Computed values

formula, space group, case, method, result
Hf2PtNiGe2, P-4m2, -, GGA-PBEsol, "wavenumber of the lowest-lying optical phonon at the Brillouin zone centre (negative if imaginary) 107.8 cm^-1; lattice thermal conductivity at room temperature, averaged over x, y and z 12.12 W/m·K; basal-plane (⊥ c) lattice thermal conductivity at room temperature 12.77 W/m·K; lattice thermal conductivity κL along c at room temperature 10.84 W/m·K; average lattice thermal conductivity of the isotopically pure crystal at room temperature 12.39 W/m·K"
ordered Mg0.25Cd0.75S, R3m, "biaxial ε∥ = -1.5%, (10-10) plane", HISS, wavenumber of the lowest-lying optical phonon at the Brillouin zone centre (negative if imaginary) 35.63 cm^-1